Computed values

- Ni2PAs [P-6m2]: PBEsol calculated band-gap energy 0.00 eV
- InAlBi2 [R-3m], (11-20) surface, 8.5 Å film: PET-MAD-S 1.6 (machine-learned potential) specific surface energy 0.35 J/m2
- epsilon-gallium monoselenide, free-standing 2D crystal, 3 layers thick: PBEsol+D3(BJ) electron affinity (EA) 4.18 eV [observed: GaSe (phase not stated): electron affinity = 3.35 eV]
- KNaMg2As2 [Pmm2], S substituting for As (site 2 of 2), under -1.5% of biaxial strain in the (100) plane, 1 in 8: PBEsol ΔE_sub -0.40 eV
- HfTiO4 [I-4m2], (100) surface, 3.9 Å film: PBE E_vac − E_VBM 7.22 eV
- (1 1 0)-oriented ordered Hf0.5Zr0.5O2 surface [I4_1/a], film thickness 7.1 Å: WC electron affinity (EA) 2.28 eV
- In4PAs3 [R3m], C substituting for As (site 1 of 3), 1 in 12: r²SCAN a 4.227 angstrom, c-axis length 41.62 angstrom, ⟨d⟩ from the doped site to its 4 NNs 2.239 angstrom, change in average atomic volume -3.360 %
- HfV2C3 [Immm]: PET-OMat-S (machine-learned potential) bulk modulus B 265 GPa